formula, symmetry, case, functional, calculated lowest direct band-gap energy E_dir [eV]
CsRbLa2O4, P-6m2, -1% uniaxial strain along [1-100], PBEsol, 3.043